Simulation summary

In2O3 in the amorphous phase, O atom (bonded to 4 In at 2.02 to 2.33 Å), melt-quench model no. 5, without defects / r2SCAN with semicore states (remark: such values missed their lab check; a learned potential made the glass; the sign means little, as η is near 1) / ¹⁷O quadrupolar coupling constant C_Q -1.83 MHz
a-InGaZnO4 cooled at a rate of 3 × 10¹² K/s, O atom (neighbours Ga at 1.77 Å (which has 3 O), Zn at 1.96 Å (4 O), In at 2.19 Å (5 O); 3.48 Å from the defect) at an O vacancy (charge +2; the missing O was bonded to 1 Ga and 2 Zn; nearest metals Zn at 2.2 Å, Ga at 2.7 Å, Zn at 2.8 Å, Zn at 3.0 Å and Ga at 3.5 Å) / HSE06 on r2SCAN geometries (remark: such values missed their lab check; a learned potential made the glass; includes a lasting rearrangement of the glass) / ¹⁷O quadrupolar coupling constant C_Q -4.41 MHz / ηQ 0.44
a-GaZnO (Ga:Zn = 1:5), O atom (bonded to 4 Zn at 1.95 to 2.06 Å) (the higher in coupling of 2 such), melt-quench model no. 6, without defects / r2SCAN with semicore states (remark: such values missed their lab check; a learned potential made the glass) / ¹⁷O quadrupolar coupling constant C_Q 2.55 MHz
amorphous In-Zn oxide (In:Zn = 2:1), O atom (bonded to 4 In and 1 Zn; to 3 In and 1 Zn without the defect; 2.90 Å from the defect) at an O vacancy with one H 3.8 Å away (charge -1; as H on metal; the missing O was bonded to 3 In and 1 Zn; the metals nearest to the vacant site are Zn at 1.8 Å, In at 1.8 Å, In at 2.2 Å, Zn at 2.9 Å and In at 3.2 Å) / LAK on r2SCAN geometries (remark: such values missed their lab check; a learned potential made the glass; it may ionize in a larger cell; metals trap two of the electrons, and in HSE06 such forms are almost never as stable as charge +1) / ¹⁷O quadrupolar coupling constant C_Q -1.85 MHz
a-In–Ga–Zn–O with cation ratio In:Ga:Zn = 1:2:1, O atom (bonded to 2 In and 1 Ga; 3.41 Å from the defect) at an O vacancy holding two H (charge +2; as one H on metal and a hydroxyl; the missing O was bonded to 2 In, 1 Ga and 1 Zn; nearest metals Zn at 2.0 Å, In at 2.2 Å, In at 2.3 Å, Ga at 2.5 Å and In at 3.4 Å) / HSE06 on r2SCAN geometries (remark: such values missed their lab check; a learned potential made the glass) / ¹⁷O quadrupolar coupling constant C_Q 5.01 MHz
a-GaZnO (Ga:Zn = 2:1), O atom (bonded to 2 Ga and 2 Zn; 2.91 Å from the defect) at interstitial H (charge -1; as H on metal; nearest metals Ga at 1.6 Å, Zn at 1.9 Å, Ga at 3.0 Å, Ga at 3.3 Å and Ga at 3.6 Å) / r2SCAN (remark: such values missed their lab check; a learned potential made the glass; usually not the lowest form at this charge; includes a lasting rearrangement of the glass) / ¹⁷O quadrupolar coupling constant C_Q -4.00 MHz / ηQ 0.34
amorphous Ga2O3, O atom (bonded to 3 Ga; 3.61 Å from the defect) (the lower in coupling of 2 such) at interstitial H (charge -1; as a hydroxyl; nearest metals Ga at 2.4 Å, Ga at 2.6 Å, Ga at 3.0 Å, Ga at 3.4 Å and Ga at 3.4 Å) / r2SCAN (remark: such values missed their lab check; a learned potential made the glass; metals trap two of the electrons; includes a lasting rearrangement of the glass) / ¹⁷O quadrupolar coupling constant C_Q 5.59 MHz / ηQ 0.29
a-InZnO (In:Zn = 1:2), O atom (bonded to 4 Zn; 3.65 Å from the defect) at an O vacancy with one H 3.9 Å away (charge -1; as H on metal; the missing O was bonded to 1 In and 3 Zn; the metals nearest to the vacant site are In at 1.7 Å, Zn at 1.8 Å, In at 2.4 Å, In at 2.5 Å and Zn at 3.2 Å) / r2SCAN (remark: such values missed their lab check; a learned potential made the glass; it may ionize in a larger cell; metals trap two of the electrons, and in HSE06 such forms are almost never as stable as charge +1; includes a lasting rearrangement of the glass) / ¹⁷O quadrupolar coupling constant C_Q 1.43 MHz / ηQ 0.75
a-In–Ga–Zn–O with cation ratio In:Ga:Zn = 2:1:3, O atom (bonded to 2 In and 2 Zn; 2.98 Å from the defect) at interstitial H (charge -1; as H on metal; nearest metals Zn at 1.7 Å, Zn at 1.7 Å, Zn at 2.5 Å, Zn at 2.7 Å and In at 3.0 Å) / LAK on r2SCAN geometries (remark: such values missed their lab check; a learned potential made the glass; usually not the lowest form at this charge; includes a lasting rearrangement of the glass) / ¹⁷O quadrupolar coupling constant C_Q 2.31 MHz
a-In–Ga–Zn–O with cation ratio In:Ga:Zn = 4:1:1, O atom (bonded to 3 In and 1 Zn; 2.52 Å from the defect) at an O vacancy holding one H (charge -1; as H on metal; the missing O was bonded to 4 In; nearest metals In at 1.6 Å, In at 2.0 Å, In at 2.3 Å, In at 2.7 Å and In at 3.8 Å) / HSE06 on r2SCAN geometries (remark: such values missed their lab check; a learned potential made the glass; it may ionize in a larger cell; metals trap two of the electrons, and in HSE06 such forms are almost never as stable as charge +1) / ¹⁷O quadrupolar coupling constant C_Q 3.46 MHz
a-InGaO (In:Ga = 1:5), O atom (bonded to 3 Ga; 3.06 Å from the defect) at an O vacancy (charge +2; the missing O was bonded to 4 Ga; nearest metals Ga at 2.2 Å, Ga at 2.3 Å, Ga at 3.1 Å, Ga at 3.1 Å and Ga at 3.1 Å) / r2SCAN (remark: such values missed their lab check; a learned potential made the glass; includes a lasting rearrangement of the glass) / ¹⁷O quadrupolar coupling constant C_Q 4.26 MHz / ηQ 0.77
a-In–Ga–Zn–O with cation ratio In:Ga:Zn = 3:2:1, O atom (bonded to 2 In and 1 Ga; 2.67 Å from the defect) at an O vacancy (charge +2; the missing O was bonded to 2 In and 1 Ga; nearest metals Ga at 2.3 Å, In at 2.5 Å, In at 2.6 Å, Zn at 2.9 Å and In at 3.1 Å) / HSE06 on r2SCAN geometries (remark: such values missed their lab check; a learned potential made the glass) / ¹⁷O quadrupolar coupling constant C_Q 5.48 MHz